HISS run on hexagonal Au2Cu3In intermetallic (P-62m, No. 189) finished: DOS within ~0.2 eV of EF = 0.260 states/eV per atom
HSE06 run on orthorhombic hafnium zirconium titanium nitride Hf2ZrTiN4 (Pmmm, No. 47) finished: DOS within ~0.2 eV of EF = 0.296 states/eV per atom
v2-sregTM run on orthorhombic TiWSiGe (Pmm2, No. 25) finished: DOS within ~0.2 eV of EF = 0.389 states/eV per atom
TM run on cubic iron tantalum fluoride FeTaF6 (Fm-3m, No. 225), +1% uniaxial deformation along [001] finished: DOS within ~0.2 eV of EF = 0.574 states/eV per atom, spin polarization P close to the Fermi level = -100 %, largest local spin magnetic moment μ_spin = 3.445 Bohr magnetons
HISS run on Sc2ZrN2 (Immm) finished: DOS within ~0.2 eV of EF = 0.385 states/eV per atom
r2SCAN run on hexagonal titanium palladium arsenide TiPdAs (P-62m, No. 189) finished: DOS within ~0.2 eV of EF = 0.507 states/eV per atom, spin polarization P close to the Fermi level = 43.53 %, largest local spin magnetic moment μ_spin = 0.634 Bohr magnetons
r2SCAN+rVV10 run on rhombohedral V2S3 (vanadium sesquisulfide) (R-3c, No. 167), pressure: 4 GPa finished: DOS within ~0.2 eV of EF = 0.505 states/eV per atom
HSE06 run on trigonal MoHf2SiC4 (P3m1, No. 156), +2.25% [1-100] uniaxial strain, lateral dimensions fixed finished: DOS within ~0.2 eV of EF = 0.205 states/eV per atom, strain energy = 5.654 meV atom⁻¹, uniaxial stress (tension positive) = 5.878 GPa
optB88-vdW run on monoclinic ordered Sn0.375Ge0.625 (Cm, No. 8), (001) in-plane biaxial strain of +3% finished: DOS within ~0.2 eV of EF = 0.109 states/eV per atom, strain energy = 13.85 meV atom⁻¹, avg. in-plane stress (+ = tension) = 2.454 GPa
HISS run on orthorhombic CrNi5 intermetallic (Cmmm, No. 65) finished: DOS within ~0.2 eV of EF = 0.290 states/eV per atom, spin polarization P close to the Fermi level = -22.96 %, largest local spin magnetic moment μ_spin = 3.914 Bohr magnetons
WC run on trigonal tantalum titanium tungsten carbide TaTi2W3C3 (P3m1, No. 156) finished: DOS within ~0.2 eV of EF = 0.445 states/eV per atom
HSE12s run on AlTi2N MAX phase, sheared by +1.12% between the [0001] and [11-20] axes finished: DOS within ~0.2 eV of EF = 0.367 states/eV per atom, strain energy = 0.719 meV atom⁻¹, shear stress = 1.619 GPa
r2SCAN run on tetragonal Mg2La2Pd intermetallic (I4/mmm, No. 139), (001) in-plane biaxial strain of +3% (remark: doubtful) finished: DOS within ~0.2 eV of EF = 0.770 states/eV per atom
AM05+SOC run on tetragonal lanthanum palladium manganese germanide LaPdMnGe2 (I-4m2, No. 119), (110) in-plane biaxial strain of +2% finished: DOS within ~0.2 eV of EF = 0.487 states/eV per atom, largest local spin magnetic moment μ_spin = 3.532 Bohr magnetons, largest orbital moment magnitude on any atom = 0.014 Bohr magnetons
r2SCAN+D3(BJ) run on orthorhombic SbO2At (Cmcm, No. 63), (001) in-plane biaxial strain of +1% (remark: doubtful) finished: DOS within ~0.2 eV of EF = 0.339 states/eV per atom
HSE06 run on TiMoPtAl3 (Amm2) finished: DOS within ~0.2 eV of EF = 0.197 states/eV per atom, Hill-averaged shear modulus GH = 85.31 GPa, VRH-averaged elastic modulus E = 219.2 GPa, Voigt-Reuss-Hill Poisson ratio ν_VRH = 0.285, longitudinal sound velocity vl (polycrystalline) = 6.041 km s⁻¹, vt (polycrystal) = 3.313 km s⁻¹
LDA run on trigonal Y3PdHg2 intermetallic (P-3m1, No. 164) finished: DOS within ~0.2 eV of EF = 0.604 states/eV per atom
PBEsol run on LuTiGa (P4/nmm) finished: DOS within ~0.2 eV of EF = 1.063 states/eV per atom, Hill-averaged shear modulus GH = 42.28 GPa, VRH-averaged elastic modulus E = 109.1 GPa, elastic stiffness coefficient c11 = 120.6 GPa, elastic stiffness coefficient c12 = 84.49 GPa, elastic stiffness coefficient c13 = 52.97 GPa
r2SCAN-L run on tetragonal Pd3Al2 intermetallic (I4/mmm, No. 139) finished: DOS within ~0.2 eV of EF = 0.318 states/eV per atom
HSE06 run on tetragonal WPt3 intermetallic (P4/mmm, No. 123) finished: DOS within ~0.2 eV of EF = 0.483 states/eV per atom, ⟨vF⟩ = 8.261 10⁵ m/s
MS-B86bl run on tetragonal YHfInAl intermetallic (P4mm, No. 99) finished: DOS within ~0.2 eV of EF = 0.867 states/eV per atom
r2SCAN run on trigonal Si3C (P-3m1, No. 164), +2% uniaxial deformation along [11-20] finished: DOS within ~0.2 eV of EF = 0.143 states/eV per atom, strain energy = 3.088 meV atom⁻¹, uniaxial stress (tension positive) = 3.437 GPa
BEEF-vdW run on NbWIrCu (Pmm2) finished: DOS within ~0.2 eV of EF = 0.656 states/eV per atom, ⟨vF⟩ = 4.098 10⁵ m/s
r2SCAN run on TaFePtPd (I-4m2), +1% biaxial strain in the (001) plane finished: DOS within ~0.2 eV of EF = 0.726 states/eV per atom, ⟨vF⟩ = 2.890 10⁵ m/s, spin polarization P close to the Fermi level = -52.63 %, largest local spin magnetic moment μ_spin = 2.627 Bohr magnetons, strain energy = 2.968 meV atom⁻¹, avg. in-plane stress (+ = tension) = 2.952 GPa